Simulation summary

## amorphous InZnO_x (In/Zn = 1/1), Zn atom (bonded to 4 O; 3.41 Å from the defect) at an O vacancy (charge 0; the missing O was bonded to 1 In and 2 Zn; nearest metals Zn at 1.4 Å, Zn at 1.7 Å, In at 1.9 Å, Zn at 3.4 Å and Zn at 3.5 Å)
LAK on r²SCAN geometries results
remark: such values missed their lab check; a learned potential made the glass
C_Q(⁶⁷Zn): 25.1 MHz

## amorphous GaZnO_x (Ga/Zn = 1/2), Zn atom (bonded to 4 O; 3.95 Å from the defect) at an O vacancy with one H 3.9 Å away (charge -1; as H on metal; the missing O was bonded to 1 Ga and 3 Zn; the metals nearest to the vacant site are Zn at 1.5 Å, Zn at 1.6 Å, Zn at 1.8 Å, Zn at 2.0 Å and Zn at 3.3 Å)
LAK on r²SCAN geometries results
remark: such values missed their lab check; a learned potential made the glass; metals trap two of the electrons, and in HSE06 such forms are almost never as stable as charge +1
C_Q(⁶⁷Zn): 23.4 MHz

## amorphous Ga-Zn oxide (Ga:Zn = 2:1), Zn atom (bonded to 3 O and 1 H; to 3 O without the defect; 1.73 Å from the defect) at interstitial H (charge -1; as H on metal; nearest metals Zn at 1.7 Å, Zn at 1.7 Å, Ga at 2.5 Å, Ga at 3.1 Å and Ga at 3.3 Å)
LAK on r²SCAN geometries results
remark: such values missed their lab check; a learned potential made the glass; usually not the lowest form at this charge; includes a lasting rearrangement of the glass
C_Q(⁶⁷Zn): 21.0 MHz

## amorphous InZnO_x (In/Zn = 1/3), Zn atom (bonded to 4 O; 2.97 Å from the defect) at an O vacancy (charge +2; the missing O was bonded to 2 In and 1 Zn; nearest metals In at 2.4 Å, In at 2.4 Å, Zn at 2.7 Å, Zn at 3.0 Å and Zn at 3.4 Å)
HSE06 on r²SCAN geometries results
remark: such values missed their lab check; a learned potential made the glass
C_Q(⁶⁷Zn): 46.7 MHz

## amorphous InZnO_x (In/Zn = 1/5), Zn atom (bonded to 4 O; 3.63 Å from the defect) at an O vacancy (charge 0; the missing O was bonded to 1 In and 3 Zn; nearest metals Zn at 1.7 Å, In at 1.8 Å, Zn at 2.1 Å, Zn at 2.2 Å and Zn at 3.2 Å)
HSE06 on r²SCAN geometries results
remark: such values missed their lab check; a learned potential made the glass; includes a lasting rearrangement of the glass
C_Q(⁶⁷Zn): 21.0 MHz

## non-crystalline In–Ga–Zn oxide with [In]:[Ga]:[Zn] = 3:1:2, Zn atom (bonded to 4 O; to 5 O without the defect; 2.66 Å from the defect) at an O vacancy with one H 4.0 Å away (charge -1; as H on metal; the missing O was bonded to 2 In and 2 Zn; the metals nearest to the vacant site are In at 1.3 Å, In at 1.7 Å, In at 2.8 Å, Zn at 3.8 Å and Ga at 3.8 Å)
r2SCAN results
remark: such values missed their lab check; a learned potential made the glass; metals trap two of the electrons, and in HSE06 such forms are almost never as stable as charge +1
C_Q(⁶⁷Zn): -14.5 MHz
EFG asymmetry parameter η: 0.26

## non-crystalline In–Ga–Zn oxide with [In]:[Ga]:[Zn] = 5:1:3, Zn atom (bonded to 4 O; to 5 O without the defect; 2.25 Å from the defect) at an O vacancy holding two H (charge +2; as one H on metal and a hydroxyl; the missing O was bonded to 2 In and 2 Zn; nearest metals In at 1.9 Å, Zn at 2.1 Å, Zn at 2.2 Å, In at 2.6 Å and Zn at 3.7 Å)
LAK on r²SCAN geometries results
remark: such values missed their lab check; a learned potential made the glass
C_Q(⁶⁷Zn): 12.5 MHz

## amorphous GaZnO_x (Ga/Zn = 1/1), Zn atom (bonded to 4 O; 2.67 Å from the defect) at an O vacancy holding one H (charge +1; as H on metal; the missing O was bonded to 1 Ga and 3 Zn; nearest metals Ga at 1.9 Å, Zn at 2.1 Å, Zn at 2.7 Å, Ga at 2.8 Å and Zn at 3.1 Å)
HSE06 on r²SCAN geometries results
remark: such values missed their lab check; a learned potential made the glass
C_Q(⁶⁷Zn): 33.3 MHz

## non-crystalline In–Ga–Zn oxide with [In]:[Ga]:[Zn] = 2:1:3, Zn atom (bonded to 4 O; 3.69 Å from the defect) at an O vacancy holding one H (charge +1; as H on metal; the missing O was bonded to 2 In and 2 Zn; nearest metals Zn at 2.0 Å, In at 2.3 Å, In at 2.3 Å, Zn at 3.0 Å and Zn at 3.1 Å)
LAK on r²SCAN geometries results
remark: such values missed their lab check; a learned potential made the glass
C_Q(⁶⁷Zn): 29.3 MHz

## amorphous In-Zn oxide (In:Zn = 1:2), Zn atom (bonded to 4 O; 2.89 Å from the defect) at an O vacancy (charge 0; the missing O was bonded to 2 In and 1 Zn; nearest metals In at 1.6 Å, Zn at 1.6 Å, In at 2.1 Å, Zn at 2.9 Å and Zn at 3.2 Å)
LAK on r²SCAN geometries results
remark: such values missed their lab check; a learned potential made the glass
C_Q(⁶⁷Zn): -19.8 MHz

## non-crystalline In–Ga–Zn oxide with [In]:[Ga]:[Zn] = 1:3:6, Zn atom (bonded to 3 O and 1 H; to 4 O without the defect; 1.93 Å from the defect) at an O vacancy holding one H (charge -1; as H on metal; the missing O was bonded to 1 Ga and 2 Zn; nearest metals Ga at 1.8 Å, Zn at 1.9 Å, Zn at 2.5 Å, Ga at 2.9 Å and Zn at 3.4 Å)
r2SCAN results
remark: such values missed their lab check; a learned potential made the glass; it may ionize in a larger cell; metals trap two of the electrons, and in HSE06 such forms are almost never as stable as charge +1
C_Q(⁶⁷Zn): 30.6 MHz
EFG asymmetry parameter η: 0.84

## amorphous GaZnO_x (Ga/Zn = 1/5), Zn atom (bonded to 4 O; 2.48 Å from the defect) at interstitial H (charge +1; as a hydroxyl; nearest metals Ga at 2.4 Å, Zn at 2.4 Å, Zn at 2.5 Å, Ga at 2.6 Å and Zn at 2.7 Å)
HSE06 on r²SCAN geometries results
remark: such values missed their lab check; a learned potential made the glass
C_Q(⁶⁷Zn): -21.1 MHz

## amorphous In-Ga-Zn oxide (In:Ga:Zn = 1:1:4), Zn atom (bonded to 3 O and 1 H; to 4 O without the defect; 1.81 Å from the defect) (the lower in coupling of 2 such) at an O vacancy holding one H (charge +1; as H on metal; the missing O was bonded to 1 In and 3 Zn; nearest metals Zn at 1.8 Å, Zn at 1.8 Å, Zn at 2.0 Å, In at 2.4 Å and Ga at 3.6 Å)
r2SCAN results
remark: such values missed their lab check; a learned potential made the glass
C_Q(⁶⁷Zn): -33.8 MHz
EFG asymmetry parameter η: 0.84